amorphous oxide with a metal composition of In:Ga:Zn = 1:1:4, O atom (neighbours Ga at 1.82 Å (which has 4 O), Zn at 1.94 Å (4 O), Zn at 2.02 Å (4 O); 2.57 Å from the defect) at interstitial H (charge -1; as H on metal; nearest metals Zn at 1.6 Å, Zn at 1.8 Å, In at 2.9 Å, Zn at 3.0 Å and In at 3.3 Å); HSE06 on r2SCAN geometries (remark: such values missed their lab check; a learned potential made the glass; usually not the lowest form at this charge); ¹⁷O quadrupolar coupling constant C_Q: 4.86 MHz; quadrupole asymmetry parameter η: 0.61
amorphous Si₃N₄ with surface densities of 4.3 NH₂ and 4.3 NH per nm², reaction N-H* + HfCl4 → N-HfCl3* + HCl at a full inhibitor layer of benzenethiol (bound by PhSH + NH2* → C6H5S* + NH3; 3.4 per nm²), less one molecule per cell,, 1.16 nm² cell, gas at 10 Pa; transition-state theory on ωB97M-V//r2SCAN+rVV10 (remark: not checked against measurements; its edge-sharing tetrahedra may be unusually reactive; one patch of a glass that a learned potential made; the slab has a lower form; with estimated vibrations); log10(r_net / s⁻¹) per site at 150 °C, competing reactions neglected: -5.4; log10(r_net / s⁻¹) per site at 250 °C, competing reactions neglected: -2.3; log10(r_net / s⁻¹) per site at 350 °C, competing reactions neglected: -2.0
low-density a-InGaZnO₄ (ρ = 4.75 g/cm³), O atom (bonded to 2 In, 1 Ga and 1 Zn; 2.91 Å from the defect) at an O vacancy (charge 0; the missing O was bonded to 3 In and 1 Ga; nearest metals In at 1.6 Å, In at 2.2 Å, In at 2.5 Å, Ga at 2.6 Å and Zn at 3.4 Å); HSE06 on r2SCAN geometries (remark: such values missed their lab check; a learned potential made the glass); ¹⁷O quadrupolar coupling constant C_Q: 1.07 MHz
breaking of the Si–O bond by aqueous H₃PO₄ in a Si(NHSiH₃)(OSiH₃)(OH)-OSiH₃ cluster representing silicon oxynitride, 3 further explicit waters, etchant at 1 mol/L, associative path; r2SCAN-D4/SMD//B3LYP-D4 (remark: this method missed its lab check; in ωB97M-V/SMD it lies below a neighboring minimum, so is no barrier from that side); relative Gibbs energy of TS2 (2 H transfers, 25 °C, separated reactants = 0): 45.5 kJ/mol
H-precovered Si(001)-(2×1), reaction site excepted, with one Sn atom as the nearest non-bonded top-layer neighbour of like type, reaction SiHCl3(g) → SiHCl2* + Cl* (dissociative adsorption) at the two atoms of one dimer (bare Si and bare Si), 2.36 nm² cell; rev-vdW-DF2//r2SCAN+rVV10 (remark: r2SCAN+rVV10 missed its lab check on barriers); activation barrier from the adsorbed state: 0.18 eV; relative energy of the transition state (zero = separated reactants): -0.20 eV; reverse barrier: 2.09 eV; E_a,overall (largest energy increase from any state to a later one): 0.18 eV
4H-SiC (P63mc), N on C's site next to a vacancy of C, 4H polytype, charge +1, on the C site with 4 Si at 1.89 Å and the C site with 4 Si at 1.88 to 1.90 Å; r2SCAN (remark: such values missed their lab check; the frozen core may make Si's shifts 10 to 20% too large); initial-state Si 2p core-level binding energy shift relative to the pristine crystal for an atom 1.0 Å from the defect center: 1.01 eV; initial-state Si 2p core-level binding energy shift relative to the pristine crystal for an atom 2.3 Å from the defect center: 0.77 eV; initial-state Si 2p core-level binding energy shift relative to the pristine crystal for an atom 2.4 Å from the defect center: 1.05 eV; initial-state Si 2p core-level binding energy shift relative to the pristine crystal for an atom 2.5 Å from the defect center: 0.97 eV; initial-state Si 2p core-level binding energy shift relative to the pristine crystal for an atom 2.6 Å from the defect center: 0.59 eV; initial-state Si 2p core-level binding-energy shift relative to the perfect crystal (single atom 3.3 Å from the defect center, lower value of the 2 inequivalent sites at that distance): 0.43 eV
cyclo-[C(C(C)(CH₃))CCC(C)CHCH] on Ru(0001); r2SCAN+rVV10//rev-vdW-DF2 (remark: the same calculation in rev-vdW-DF2 missed its lab check); formation energy (reference species: CH₄(g), H₂(g)): 11.80 eV
H_i in a-In-Ga-O (In:Ga = 1:2), 180-atom sample no. 6; DD-PBE0 + transition-state theory with r2SCAN prefactors (remark: a learned potential made the glass; the activation energy is too high, to judge by measurements); activation energy for defect diffusion (charge +1, 100–400 °C): 1.20 eV; lg(D_0 / cm² s⁻¹), charge state +1, Arrhenius fit over 100–400 °C: -1.4
the gas-phase dissociation MoCl3(OtBu)⁺ → MoCl2(OtBu)⁺ + Cl; ωB97M-V//ωB97X-D3(BJ) (remark: not checked against measurements); ΔE_diss(0 K): 3.21 eV
monoclinic ZrO₂, defect pair of a silicon dopant on a zirconium site and a nitrogen dopant on an oxygen site, charge +3, on the O site with 3 Zr at 2.05 to 2.16 Å, atom: N with 2 O at 1.41 to 1.45 Å, 1 Si at 1.82 Å and 1 Zr at 2.57 Å, part of the defect; PBEsol ΔSCF on r2SCAN geometries (remark: such values missed their lab check); N 1s core-level binding energy shift relative to substitutional N on the O site in charge state -1: 6.36 eV
monoclinic HfO₂, phosphorus dopant on a hafnium site, net spin 1 μB at charge 0 and 0 μB at charge -1; r2SCAN (remark: one charge is never the lowest (negative U); such values missed their lab check); PL FWHM (0 K, electron capture, initial charge 0): 0.61 eV
amorphous SiO2 with 4.1 OH per nm², RuO4 adsorbed on a full inhibitor layer of 1,2,4-triazole (bound by triazole + OH* → C2H2N3* + H2O; 3.4 per nm²), 1.45 nm² cell; transition-state theory on rev-vdW-DF2//r2SCAN+rVV10 (remark: not checked against measurements; one patch of a glass that a learned potential made; the slab has a lower form; with estimated vibrations); Arrhenius E_des for intact molecular desorption at 250 °C: 0.26 eV; log10 of the molecular desorption rate constant in s⁻¹ at 150 °C: 12.3; log10 of the molecular desorption rate constant in s⁻¹ at 250 °C: 12.9
F adsorbed on clean AlN(10-10), coverage 8.6 nm⁻², 0.93 nm² cell; r2SCAN+rVV10 (remark: a rebuilt layer, which a real surface needn't reach); pre-modification mean Bader charge, lifted surface Al bonded to 2 added F: 2.43 e; mean Bader charge after the modification, lifted surface Al bonded to 2 F of the added atoms: 2.57 e
one Sr atom on a perfect GaS monolayer without a substrate, where it lands; r2SCAN+rVV10 (remark: this method missed its lab check); distance from the sheet's mid-plane: 4.16 angstrom
reaction MoH(Cp)* → Mo(Cp)* + H* on Si-terminated hexagonal MoSi2(10-11); RPBE//rev-vdW-DF2 (remark: this method puts whole depositions too far uphill); ΔE of reaction with adsorbates at infinite separation: -0.03 eV
vacancy-compensated Mg-doped Hf₀.₅Zr₀.₅O₂ in the antipolar Pbca structure, 3.12% Mg on cation sites, 1.56% V_O on O sites, clamped to the polar phase's (111) plane at +2% biaxial strain, in its own lowest orientation, one quasi-random Zr16Hf15MgO63 cell; r2SCAN+rVV10; unit-cell volume per cation site: 34.21 Å³; mean biaxial stress (tension positive): 8.3 GPa
Pca2₁ HfO₂ with 9.38% Ba on cation sites, compensated by vacancies on 4.69% of O sites, stress-free, one quasi-random Hf29Ba3O61 cell, lowest unconstrained path found for polarization reversal in 32 formula units; r2SCAN+rVV10 (remark: a more distorted form of the stress-free polar phase is lower); V_TS per cation: 34.30 Å³; calculated bandgap energy (at the transition state): 3.70 eV
rutile SnO2 (P42/mnm), N on O's site, neutral, 1 unpaired electron, 1e20 defects/cm³, averaged over directions; HSE06 (partly with r2SCAN force constants) + T-matrix and Boltzmann transport (remark: the same calculation in r2SCAN missed its lab check; leaves out scattering by the defect's spin or reorientation); lattice thermal conductivity at 300 K with defect scattering from the mass difference only: 47.7 W/(m K); κ_L (300 K, defect IFC perturbation only): 46.4 W/(m K)
w-AlN with 6.25% O on the anion sublattice and 2.08% compensating vacancies on the cation sublattice, (0001) film at +1% biaxial strain, Al47N45O3 cell, single domain; r2SCAN+rVV10 (remark: not checked against measurements); stress-form piezoelectric constant (e33): 1.67 C m⁻²; stress-form piezoelectric constant (e31): -0.60 C m⁻²; stress-form piezoelectric constant (e15): -0.26 C m⁻²; substrate-clamped piezoelectric coefficient (e31,f): -1.12 C m⁻²
rock-salt TiN (Fm-3m); PBEsol + Boltzmann transport (remark: the same calculation in r2SCAN missed its lab check; the mean free path is too short for Boltzmann transport to be reliable); carrier mean free path of the electrons at 295 K, as the ρλ product over the electron-phonon resistivity: 4.33 nm; current-weighted electron MFP at 295 K: 4.50 nm
reaction MoCp(CO)2(NO)* → MoCp(CO)(NO)* + CO* on Mo(110) precovered with 11.4 H per nm², 1.75 nm² cell; harmonic transition-state theory on optB88-vdW//rev-vdW-DF2 (remark: the same calculation in rev-vdW-DF2 missed its lab check on clean surfaces' barriers; an adsorbed state may be short-lived; the barrier may be too high, as the path starts above the reactants' lowest state; may be too fast, as any rise to the separated fragments isn't counted); log10 of the forward rate constant in s⁻¹ at 200 °C: 0.9; log10 of the forward rate constant in s⁻¹ at 300 °C: 3.0; log10 of the forward rate constant in s⁻¹ at 400 °C: 4.5
a single Mo adatom on Cu(111) with Ga in a quarter of its top layer; transition-state theory on RPBE with r2SCAN+rVV10's prefactor (remark: not checked against measurements; the added element's arrangement is assumed; only a scale, as the barrier is under 3 kT); adatom hop rate per path along the easy diffusion direction at 100 °C: 6.1e+10 s⁻¹; adatom hop rate per path along the easy diffusion direction at 250 °C: 1.3e+11 s⁻¹; adatom hop rate per path along the easy diffusion direction at 400 °C: 2e+11 s⁻¹
the gas-phase reaction BPhCl2 → BCl2 + Ph; PBE0-D3(BJ) (remark: not checked against measurements); enthalpy of bond dissociation at 298 K: 485.4 kJ/mol; ΔrS(298 K, 1 bar): 189 J/(mol K)
gaseous ZrCl4(NMe3), name: tetrachloro(trimethylamine)zirconium; ωB97X-D3(BJ); zero point energy (ZPE): 3.535 eV